[DFT (PBE)] orthorhombic AlGa5As6 (C222), -1% biaxial strain parallel to (001): mean electron effective mass = 0.03 m_e
[r2SCAN meta-GGA] trigonal MnHgS2 (P3m1) (remark: not the ground state): net magnetic moment = 1.25 μB/atom
[DFT-LDA] cubic GaTi3N4 (Pm-3m): density of states within about 0.2 eV of the Fermi level = 0.444 states/eV per atom
[DFT (PBEsol)] Ni4GeSi3 (R3): formation energy = -0.42 eV/atom